Computed values

Q: What does PET-OMAD-S (machine-learned potential) give for CuAl (Pmmm) (on the lattice of PtAl) (remark: doubtful: this method may have relaxed the cell to another structure than the given one)?
A: The lowest optical phonon frequency at Γ (imaginary shown as negative) is 189.6 cm⁻¹.